According to GGA-PBEsol, Ti₆GaN in R3̄ has an enthalpy of formation of -0.67 eV per atom.
According to GGA-PBEsol, a (100)-oriented surface of RhCoP in P4/nmm (14.0 Å film) has an electron work function of 5.05 eV.